Computed values

formula; space group; case; theory; remark; result
A15 molybdenum; -; -; DFT-r2SCAN; -; "second-order elastic constant C11 510 GPa; second-order elastic constant C12 146 GPa; second-order elastic constant C44 69.9 GPa"
BaDyCo4O7; Cmc21; -; r2SCAN+U; 4f levels left out; calculated lowest direct bandgap 1.09 eV
Hf3Ir2Zn; P4/mmm; -; DFT-r2SCAN; -; calculated energy gap 0.00 eV
MnPtZn2; I4/mmm; -; DFT-r2SCAN; -; "N(E_F) with SOC 0.25 per eV per atom; cohesive energy with SOC 3.32 eV per atom"
Ba₂Ti₁₃O₂₂; No. 4; -; r2SCAN+U; -; second-order elastic constant C46 -5.6 GPa
Y2ScRu2; Immm; 99Ru Mössbauer spectrum; DFT-r2SCAN; -; "isomer shift at Ru nuclei with respect to a metallic Ru absorber 0.13 mm/s; eQV_zz(Ru) -0.59 mm/s; main component V_zz of the EFG tensor at Ru -7.56 ×10²¹ V/m²; (V_xx − V_yy)/V_zz at the Ru site 0.64"
Ba₂PdCu; No. 160; -; r2SCAN+rVV10; -; "Cu NQCC (absolute value) 35.7 MHz; max. NQR freq. (Cu) 17.8 MHz"
Ti₂Ta₅; No. 139; -; DFT-r2SCAN; -; "main component V_zz of the EFG tensor at Ti 0.46 ×10²¹ V/m²; (V_xx − V_yy)/V_zz at the Ti site 0.40; Ti NQCC (absolute value) 2.77 MHz; max. NQR freq. (Ti) 0.584 MHz"